| compound | case | method | remark | result |
|---|---|---|---|---|
| the gas-phase dissociative ionization e⁻ + TaF5(C2H4) → TaF4(C2H4)⁺ + F + 2 e⁻ | - | ωB97M-V//ωB97X-D3(BJ) | not checked against measurements | thermochemical threshold energy at 0 K 12.98 eV |
| amorphous MoO3 slab model of molybdenum native oxide with 4.1 OH/nm² compared to an amorphous SiO2 slab with 4.1 OH/nm² | initial uptake of HfCl4 after the inhibitor butylphosphonic acid (100 Pa; a layer with a one-molecule gap in each cell wherever it stays), precursor partial pressure 10 Pa | transition-state theory on optB88-vdW//r2SCAN+rVV10 (no better than guessing on published processes) | r2SCAN+rVV10 missed its lab check on sticking probabilities; first steps on ideal surfaces, not a film's selectivity; one patch of a glass that a learned potential made; the slab has a lower form; this approach missed its lab check on selectivity; uptake on SiO2 may be too high; uptake on oxidised Mo is rough | log10 of the uptake rate on oxidised Mo over that on SiO2 (150 °C) 0.0; log10 of the uptake rate on oxidised Mo over that on SiO2 (250 °C) 0.0; log10 of the uptake rate on oxidised Mo over that on SiO2 (350 °C) 0.0 |